Calculated properties

Zr<sub>3</sub>Se in I-4, No. 82, (110) facet, 7.8 Å thick film; HSE06; electron work function: 3.2 eV
Mn2Pt5Zn, (100) film, about 8 Å thick ({110} on the underlying cubic axes), with Cr for the outermost Mn; r2SCAN; electron work function: 4.6 eV
LaPdAuSn<sub>2</sub> in P2<sub>1</sub>/m, No. 11, (010) facet, 9.2 Å thick film; r2SCAN; electron work function: 4.1 eV
HfTa<sub>2</sub>TiSe<sub>8</sub> in Cm, No. 8, 2D form, 1 ML; r2SCAN+D3(BJ); electron work function: 5.1 eV
Sc<sub>2</sub>ZrO in P6<sub>3</sub>/mmc, No. 194, (10-10) facet, 8.2 Å thick film; PBEsol; electron work function: 3.0 eV
La3In2Ga2 in C2/m, (010) surface, 10.4 Å film; HSE06; electron work function: 3.1 eV
Ca<sub>3</sub>Au<sub>9</sub>Sn<sub>2</sub> in C2/m, No. 12, (001) facet, 13.4 Å thick film; r2SCAN; electron work function: 3.7 eV
Pd<sub>4</sub>Au<sub>3</sub>In<sub>2</sub> in C2/m, No. 12, (100) facet, 8.3 Å thick film; r2SCAN; electron work function: 4.6 eV
LaYAgAl in P4mm, (110) surface, 10.1 Å film; r2SCAN+SOC; electron work function: 3.1 eV
Ti<sub>2</sub>ZrMoTe<sub>8</sub>, 2D form; HSE12s (remark: doubtful: this k-mesh is coarse for a metal); electron work function: 5.2 eV
Sc<sub>5</sub>Bi in Cmmm, No. 65, (010) facet, 20.9 Å thick film; HISS; electron work function: 3.7 eV
Y<sub>3</sub>InS in Cmcm, No. 63, (100) facet, 5.8 Å thick film; HISS; electron work function: 2.9 eV
AuInBi in P6<sub>3</sub>mc, No. 186, (11-20) facet, 6.7 Å thick film; rMS-RPBEl; electron work function: 4.2 eV
Mg<sub>4</sub>Ag<sub>5</sub>Zn, slab model of the (110) surface, thickness of about 9 Å, with substitution of the outermost Mg by In; optB88-vdW; electron work function: 4.4 eV
Nb3Rh in Fm-3m, (110) surface, 6.8 Å film; HSE06; electron work function: 4.5 eV
Sc<sub>3</sub>RuPd<sub>2</sub> in P4/mmm, No. 123, (101) facet, 9.2 Å thick film; r2SCAN; electron work function: 3.6 eV